Calculated properties

Q: What does MACE-MPA-0 (machine-learned potential) give for CoNiSi$_2$ [Pmn2$_1$, No. 31]?
A: The enthalpy of formation is -0.54 eV/atom.

Task: estimate the PBE result for CrTaNbC$_3$ [I4mm, No. 107].
Answer: DOS within ~0.2 eV of E$_F$ 0.386 states/eV per atom, spin polarisation near the Fermi level 5.78 % and highest spin magnetic moment among all atomic sites 1.880 Bohr magnetons

Q: What does Stillinger-Weber (force field) give for HgZnS$_2$ [P3m1, No. 156]?
A: The atomic volume is 22.3 Å³/atom.

Q: What does LDA give for SiGe [I-4m2]?
A: The DOS within ~0.2 eV of E$_F$ is 0.365 states/eV per atom and the ⟨v$_F$⟩ is 13.13 10⁵ m/s.